r2SCAN-D4//ωB97X-D3(BJ) gives gaseous PdMe2(PMe3) (name: dimethyl(trimethylphosphine)palladium) (remark: not checked against measurements) a vertical ionization energy of 7.37 eV, an adiabatic ionization energy (the cation is rearranged) of 5.79 eV, an adiabatic electron affinity of 0.40 eV and an anion vertical detachment energy of 0.70 eV.